Within transition-state theory on optB88-vdW//r2SCAN+rVV10, TiI4 adsorbed on a full inhibitor layer of aniline (bound by aniline → C6H6N* + ½ H2; 4.5 per nm²), less one molecule per cell, on clean TiN (100) facet (1.78 nm² surface unit cell) (remark: not checked against measurements; with estimated vibrations) is found to have an Arrhenius Ea for molecular desorption at 400 °C of 0.69 eV, a log10(k_des/s⁻¹) for molecular desorption at 250 °C of 10.7, a log10(k_des/s⁻¹) for molecular desorption at 400 °C of 12.2 and a log10(k_des/s⁻¹) for molecular desorption at 550 °C of 13.1. The reaction [C8H17S]* + Hf(NMe2)4 → NMe2* + [C8H17S]Hf(NMe2)3 (Hf(NMe2)4 = tetrakis(dimethylamido)hafnium) at a full inhibitor layer of 1-octanethiol (bound by OctSH + OH* → C8H17S* + H2O; 4.2 per nm²) on a-HfO2 with a surface OH coverage of 6.7 per nm² (10 Pa gas pressure, 1.19 nm² cell) was studied in transition-state theory on rev-vdW-DF2//r2SCAN+rVV10 (remark: not checked against measurements; a higher saddle may lie on the way; from a constrained structure, not a true saddle; one patch of a glass that a learned potential made; the separated products may be too high; with estimated vibrations), where its log10(net TOF / s⁻¹) at 150 °C, without competing reactions equals -39.6, its log10(net TOF / s⁻¹) at 250 °C, without competing reactions equals -33.5 and its log10(net TOF / s⁻¹) at 350 °C, without competing reactions equals -29.3.